Simulation summary

With HSE06 hybrid DFT, we obtain for tetragonal OsSi<sub>2</sub> (P4/mmm) a softest optical mode frequency at q = 0 (negative if unstable) of 167.3 cm⁻¹. Calculations on MgHfNiZn (F-43m) with PET-OMat-S (machine-learned potential) (remark: without LO-TO splitting) yield a highest optical phonon frequency at Γ of 272 cm⁻¹.